Calculations on titanium trialuminide (TiAl<sub>3</sub>) [No. 139] with DFT (r2SCAN) yield a thermal pressure at 300 K (a) of 3.4 MPa/K, a thermal pressure at 300 K (b) of 3.4 MPa/K and a thermal pressure at 300 K (c) of 3.6 MPa/K. With DFT (r2SCAN), we obtain for titanium aluminum carbide 312 (Ti<sub>3</sub>AlC<sub>2</sub>) [No. 194] a thermal pressure at 300 K (a) of 3.4 MPa/K, a thermal pressure at 300 K (b) of 3.4 MPa/K and a thermal pressure at 300 K (c) of 2.9 MPa/K. Calculations on Bi<sub>3</sub>Se<sub>4</sub> [No. 166] with r²SCAN+rVV10 yield a thermal pressure at 300 K (a) of 1.6 MPa/K, a thermal pressure at 300 K (b) of 1.6 MPa/K and a thermal pressure at 300 K (c) of 1.9 MPa/K. Calculations on tetragonal molybdenum monoboride with DFT (r2SCAN) yield a thermal pressure at 300 K (a) of 5.5 MPa/K, a thermal pressure at 300 K (b) of 5.5 MPa/K and a thermal pressure at 300 K (c) of 4.8 MPa/K. With DFT (r2SCAN), we obtain for ferroelectric lithium niobate a thermal pressure at 300 K (a) of 4.7 MPa/K, a thermal pressure at 300 K (b) of 4.7 MPa/K and a thermal pressure at 300 K (c) of 3.7 MPa/K. With DFT (r2SCAN), we obtain for Mn3C [Pnma] a thermal pressure at 300 K (a) of 4.7 MPa/K, a thermal pressure at 300 K (b) of 2.9 MPa/K and a thermal pressure at 300 K (c) of 4.2 MPa/K. Calculations on Sn<sub>3</sub>Ge [No. 115] with DFT (r2SCAN) yield a thermal pressure at 300 K (a) of 0.95 MPa/K, a thermal pressure at 300 K (b) of 0.95 MPa/K and a thermal pressure at 300 K (c) of 0.94 MPa/K. Calculations on CaAg<sub>2</sub> [No. 74] with DFT (r2SCAN) yield a thermal pressure at 300 K (a) of 3.0 MPa/K, a thermal pressure at 300 K (b) of 2.8 MPa/K and a thermal pressure at 300 K (c) of 3.0 MPa/K. Calculations on LaCrOS<sub>2</sub> [No. 62] with DFT (r2SCAN) yield a thermal pressure at 300 K (a) of 2.9 MPa/K, a thermal pressure at 300 K (b) of 2.8 MPa/K and a thermal pressure at 300 K (c) of 2.7 MPa/K. Calculations on Hf<sub>3</sub>Ge<sub>2</sub> [No. 127] with DFT (r2SCAN) yield a thermal pressure at 300 K (a) of 3.5 MPa/K, a thermal pressure at 300 K (b) of 3.5 MPa/K and a thermal pressure at 300 K (c) of 3.2 MPa/K. With DFT (r2SCAN), we obtain for V2B3 [Cmcm] a thermal pressure at 300 K (a) of 5.3 MPa/K, a thermal pressure at 300 K (b) of 4.2 MPa/K and a thermal pressure at 300 K (c) of 4.3 MPa/K. With DFT (r2SCAN), we obtain for GdGaO3 [Pnma] a thermal pressure at 300 K (a) of 4.0 MPa/K, a thermal pressure at 300 K (b) of 5.0 MPa/K and a thermal pressure at 300 K (c) of 5.1 MPa/K.